crystal	space group	system	functional	remark	result
a-HfO2 slab with 6.7 surface OH per nm²	-	tetrakis(dimethylamido)hafnium adsorbed on a full inhibitor layer of trimethoxy(propyl)silane (bound by Si(nPr)(OMe)3 + H* → SiC5H13O2* + CH4O; 2.5 per nm²), 1.19 nm² cell	optB88-vdW//r2SCAN+rVV10	not checked against measurements; one patch of a glass that a learned potential made	molecular adsorption energy (negative if bound) -0.91 eV
bare NiSi(010), in the setting Pnma, whose b is the shortest axis	-	Cl atom (in Cl3Si; bonded to Si; one of 2 alike) of reacted SiCl4 (split into Cl3Si (on Ni and Si) and Cl (on Si)), coverage 0.89 per nm²	r2SCAN ΔSCF on r2SCAN+rVV10 geometries	its lab check passed, but had no case like this; the thin slab distorts; the surface is metastable, as it has a lower form; other products may be lower	Fermi-referenced Cl 2p3/2 XPS binding energy calibrated to a single measured peak 199.64 eV
clean, distorted cubic TaN(100) surface	-	surface Ta atom (bonded to 5 N, and to F of the adsorbate; 0.5 Å below the adsorbate-free surface's top heavy atom; one of 2 alike) beside reacted XeF2 (split into Xe (on Ta) and 2 × F (on Ta)), coverage 0.65 per nm²	PBEsol ΔSCF on r2SCAN+rVV10 geometries	its lab check passed, but had no case like this; the thin slab distorts; the surface is metastable, as it has a lower form; the slab is probably too thin, so it may be 0.4 eV off; its calibration, in a metal, may not carry over; other products may be lower	Fermi-referenced Ta 4f7/2 XPS binding energy calibrated to a single measured peak 24.10 eV
bare Mo(110)	-	reaction GaCl3 → GaCl2* + Cl* at a full inhibitor layer of butanethiol (bound by BuSH → C4H9S* + ½ H2; 5.9 per nm²), less one molecule per cell,, 1.54 nm² cell, gas at 10 Pa	transition-state theory on r2SCAN+rVV10	not checked against measurements; from a constrained structure, not a true saddle; other bonds change too; the inhibitors move aside, over an unknown barrier; the top may be a constrained point on the way into the layer; with estimated vibrations	log10 of the reverse rate constant in s⁻¹ at 250 °C -13.5
4H-SiC	P63mc	Mn on Si's site, 4H polytype, quasi-cubic (k) Si site, charge -2, 5 unpaired electrons, no free-carrier scattering, 1e20 defects/cm³, averaged over directions	HSE06 (partly with r2SCAN force constants) + T-matrix and Boltzmann transport	the same calculation in r2SCAN missed its lab check on dopants that give free carriers; the defect's scattering is probably a little low; leaves out scattering by the defect's spin or reorientation	reduction in lattice thermal conductivity at 300 K 53 %; 300 K thermal resistivity rise due to defects 2.4 m K/kW
layered hexagonal (held flat) GaN with Dy on 33.3% of the cation sites	-	stress-free, one quasi-random Ga32Dy16N48 cell	DFT (r2SCAN)	not checked against measurements	ΔE relative to wurtzite 269.4 meV per formula unit
gas-phase reaction Si(CH3)3(OC(CF3)(CHC(CF3)(O))) → Si(CH3)3(OC(CF3)(CHCO)) + CF3	-	-	a collision-limit estimate on PBE0-D3(BJ) with Lindemann falloff	not checked against measurements	common logarithm of an upper bound to k in s⁻¹ at 300 °C, N2 bath gas at 100 Pa -8.6
gas-phase dissociative ionization e⁻ + Nb(O)Me3 → Nb(O)Me2 + CH3⁺ + 2 e⁻	-	-	r2SCAN-D4//ωB97X-D3(BJ)	not checked against measurements	thermodynamic threshold energy at 0 K 13.10 eV
a (110) superlattice of rock-salt MgO and CaO	-	1 and 1 cation planes in turn, stress-free, space group P4/mmm, pseudocubic axes a ≤ b, single domain at 0 K and fixed strain	r2SCAN+rVV10 with PBEsol's Born charges and ε∞	not checked against measurements; r2SCAN+rVV10 misses the rise in permittivity seen in real (Be,Mg)O films	relative permittivity perpendicular to the layers, evaluated between ±1 MV/cm 36.8; electric-field-induced polarisation along the stacking direction at 1 MV/cm 3.17 μC cm⁻²; capacitive energy density with an electric field of 1 MV/cm across the layers 1.59 J/cm³
a-InZnO (In:Zn = 1:2)	-	O atom (bonded to 2 In and 2 Zn; 3.93 Å from the defect) at interstitial H (charge +1; as a hydroxyl; nearest metals Zn at 2.5 Å, In at 2.5 Å, In at 2.7 Å, In at 2.7 Å and In at 2.8 Å)	LAK on r2SCAN geometries	such values missed their lab check; a learned potential made the glass	¹⁷O quadrupole coupling C_Q (eQV_zz/h) -1.80 MHz
the aqueous cleavage of the Ge-Si bond of Ge(OSiH3)2(SiH3)-SiH3 (a cluster model of SiGe under its native oxide) by HF	-	3 further explicit waters, etchant at 1 mol/L, associative path	LC-ωPBE-D3(BJ)/SMD//B3LYP-D4	this method missed its lab check	ΔG_RC relative to isolated reactants (T = 25 °C) 23.8 kJ mol⁻¹; Gibbs free energy of the intermediate (adduct) relative to the separated reactants at 25 °C 52.5 kJ mol⁻¹; Gibbs free energy of TS2 (Ge–Si bond cleavage with H transfer) relative to the separated reactants at 25 °C 163.3 kJ mol⁻¹; Gibbs free energy change from the separated reactants to the product complex at 25 °C 0.0 kJ mol⁻¹
Hacac adsorbed on Al/Ir-terminated IrAl(110)	-	Hacac: acetylacetone (enol)	r2SCAN+rVV10//rev-vdW-DF2	the same calculation in rev-vdW-DF2 missed its lab check	ΔE_ads (negative for stable adsorption) -1.77 eV; energy of formation from CH4(g), H2O(g) and H2(g) 4.25 eV
dissociation of adsorbed CCCHCHCHCO into adsorbed CCHCHCHCC and O on Cu(111)	-	-	RPBE//rev-vdW-DF2	not checked against measurements	Δ_rE for separately adsorbed species 1.02 eV
gas-phase dissociative electron attachment e⁻ + Al(iPr)Cl2 → Al(iPr)Cl⁻ + Cl	-	-	B2GP-PLYP-D3(BJ)//ωB97X-D3(BJ)	not checked against measurements	thermodynamic threshold energy at 0 K 3.51 eV
SiOCH, modeled as methylated amorphous SiO2 with 2.8 Si-CH3 and 1.4 OH per nm²	-	reaction OH* + OctSH → C8H17S* + H2O (OctSH = 1-octanethiol), 2.90 nm² cell	ωB97M-V//r2SCAN+rVV10	r2SCAN+rVV10 missed its lab check on barriers; one patch of a glass that a learned potential made; the slab may have a lower form	activation barrier from the adsorbed state 1.67 eV; E_TS relative to the separated reactants 0.75 eV
anatase-phase TiO2 with 4 Al substituted for Ti and 2 O atoms removed in a cell of 8 formula units	-	lowest arrangement found, stress-free	DFT-PBEsol	the same calculation in r2SCAN+rVV10 missed its lab check; the rutile cell is probably only metastable; the anatase cell is probably only metastable; the anatase cell is partly reconstructed; these methods wrongly put other TiO2 phases below rutile	ΔE vs. rutile -226.4 meV per formula unit
polar orthorhombic (Pca21) ZrO2 with La on 12.5% of the cation sites and compensating vacancies on 3.12% of the O sites	-	(001) film at +2% biaxial strain, one quasi-random Zr28La4O62 cell, single domain, axis 1 the long one and 3 along the polarization as counted from fluorite	DFT (r2SCAN)	not checked against measurements; the polar phase is strongly distorted	stiffness coefficient C44 56 GPa; stiffness coefficient C55 28 GPa; stiffness coefficient C66 50 GPa
amorphous InGaZnO_x (In/Ga/Zn molar ratio 2/3/1)	-	O atom (neighbours Ga at 1.87 Å (which has 3 O), Ga at 1.89 Å (4 O), Ga at 1.91 Å (4 O); 3.02 Å from the defect) at an O vacancy (charge +1; the missing O was bonded to 1 In and 2 Ga; nearest metals Ga at 1.7 Å, In at 2.1 Å, Ga at 2.6 Å, Ga at 2.6 Å and Ga at 3.4 Å)	DFT (r2SCAN)	not checked against measurements; a learned potential made the glass; this form is never the stable one in HSE06	¹⁷O isotropic hfcc -61.4 MHz; ¹⁷O hyperfine coupling A_xx (smallest-magnitude principal value) -54.7 MHz; ¹⁷O hyperfine principal value (intermediate in magnitude) -55.1 MHz; ¹⁷O HFC tensor principal value of greatest magnitude -74.6 MHz
clean W(110)	-	H2O adsorbed on a full inhibitor layer of methanesulfonic acid (bound by MeSO3H → CH3SO3* + ½ H2; 6.1 per nm²), 1.48 nm² cell	optB88-vdW//r2SCAN+rVV10	r2SCAN+rVV10 missed its lab check on layers' densities and losses; includes a rearrangement of the surface	molecular adsorption energy (negative if bound) -1.40 eV
InGaZnO4 (amorphous)	-	Zn atom (neighbours O at 1.91, 1.93, 1.96 and 2.03 Å; nearest metal Ga at 2.92 Å), defect-free, quenched sample 3	r2SCAN ΔSCF	not checked against measurements; a learned potential made the glass	Zn 2p core-level shift (CLS) from the mean Zn binding energy in the pristine film -0.41 eV
the reaction Si2H6* → 2 SiH3* on Si-terminated CoSi2(111)	-	-	harmonic transition-state theory on optB88-vdW//rev-vdW-DF2	the same calculation in rev-vdW-DF2 missed its lab check on barriers; an adsorbed state has a lower form, perhaps behind a barrier	decadic logarithm of the forward rate coefficient in s⁻¹ at 200 °C 2.4; decadic logarithm of the forward rate coefficient in s⁻¹ at 300 °C 4.0; decadic logarithm of the forward rate coefficient in s⁻¹ at 400 °C 5.1
an extra Mg atom in amorphous Si2N2O	-	mean over cells' lowest sites	DD-PBE0 on r2SCAN geometries	not checked against measurements; a learned potential made the glass; the guest binds to a flaw of the glass in some cells	(2+/0) defect level above the top of the valence band 2.71 eV
Zn(CH3)2 + HCl → Zn(CH3)Cl + CH4 (gas-phase protonolysis)	-	-	transition-state theory with Eckart tunneling on PBE0-D3(BJ)//ωB97X-D3(BJ)	the same calculation in ωB97M-V missed its lab check on rates	decadic logarithm of the reaction rate constant in cm³ per molecule per second at 100 °C in the high-pressure limit -15.1; decadic logarithm of the reaction rate constant in cm³ per molecule per second at 200 °C in the high-pressure limit -14.5; decadic logarithm of the reaction rate constant in cm³ per molecule per second at 300 °C in the high-pressure limit -14.1; decadic logarithm of the reaction rate constant in cm³ per molecule per second at 400 °C in the high-pressure limit -13.8
single gas-phase pair of neutral F and Kr atoms	-	lowest electronic state found, spin-unrestricted	scalar-relativistic r2SCAN	-	⟨S²⟩(R = 1.6 Å) 0.75; ⟨S²⟩(R = 1.8 Å) 0.75; ⟨S²⟩(R = 2 Å) 0.75; ⟨S²⟩(R = 2.2 Å) 0.75; ⟨S²⟩(R = 2.4 Å) 0.75